Simulation summary

Pd3Au (space group I4/mmm) was studied in HISS (remark: doubtful: it relaxed to a cell whose proportions differ from the given one's by over 8%), where its lowest optical phonon at the zone centre (negative if imaginary) equals 117.3 cm⁻¹. ordered Ag2ZnIn0.5Ga0.5 (space group Cmmm) was studied in PBEsol, where its lowest optical phonon at the zone centre (negative if imaginary) equals 23.97 cm⁻¹. Within LDA, HfFeIrZn (space group F-43m) (on the lattice of TiFeIrZn) is found to have a lowest optical phonon at the zone centre (negative if imaginary) of 194.2 cm⁻¹. La6Cu3Ni (space group Amm2) (+0.5% uniaxial strain along [010]) was studied in r2SCAN, where its lowest optical phonon at the zone centre (negative if imaginary) equals -34.94 cm⁻¹. CsRb2MgCl5 (space group Immm) (on the lattice of CsRb2MgBr5) was studied in r2SCAN, where its lowest optical phonon at the zone centre (negative if imaginary) equals 15.93 cm⁻¹, its mean electronic relative permittivity equals 2.245 and its long-wavelength refractive index (mean over directions) equals 1.498. Within HISS, NbPd2Al (space group P4/mmm) (at 6 GPa) is found to have a lowest optical phonon at the zone centre (negative if imaginary) of 124.7 cm⁻¹. Within HISS, ordered Mg0.25Cd0.25Zn0.5Se0.5S0.5 (space group C2) is found to have a lowest optical phonon at the zone centre (negative if imaginary) of 72.47 cm⁻¹. Within r2SCAN, Gd2Mn2Si5Ge (space group Amm2) is found to have a lowest optical phonon at the zone centre (negative if imaginary) of 85.61 cm⁻¹. Within PBEsol, ordered In0.4Al0.6P0.8As0.2 (space group R3m) is found to have a lowest optical phonon at the zone centre (negative if imaginary) of 39.74 cm⁻¹. β-Sn (space group I41/amd) (-1.2% uniaxial strain along [100]) was studied in PET-OMat-S (machine-learned potential), where its lowest optical phonon at the zone centre (negative if imaginary) equals 58.30 cm⁻¹. Within PET-OMat-S+D3(BJ) (machine-learned potential), ordered Mg1.5Zn0.5SnO4 (space group P-3m1) is found to have a lowest optical phonon at the zone centre (negative if imaginary) of -39.50 cm⁻¹. Au3NbTe4 (space group P-43m) (-3% biaxial strain in the (110) plane) was studied in r2SCAN, where its lowest optical phonon at the zone centre (negative if imaginary) equals 33.00 cm⁻¹, its mean electronic relative permittivity equals 10.33 and its long-wavelength refractive index (mean over directions) equals 3.214. Hf2RuCu (space group Fm-3m) (-1.6% uniaxial strain along [110]) was studied in PBEsol, where its lowest optical phonon at the zone centre (negative if imaginary) equals 116.0 cm⁻¹. PdPt3Se4 (space group C2/m) was studied in PBEsol, where its lowest optical phonon at the zone centre (negative if imaginary) equals 16.50 cm⁻¹. Within PBEsol+D3(BJ), KAuCl2 (space group R-3m) (remark: doubtful: it relaxed to a cell whose proportions differ from the given one's by over 8%) is found to have a lowest optical phonon at the zone centre (negative if imaginary) of 74.87 cm⁻¹. Na2AgBr3 (space group Immm) (on the lattice of Na2AgCl3) was studied in r2SCAN, where its lowest optical phonon at the zone centre (negative if imaginary) equals 42.41 cm⁻¹, its mean electronic relative permittivity equals 3.658 and its long-wavelength refractive index (mean over directions) equals 1.912.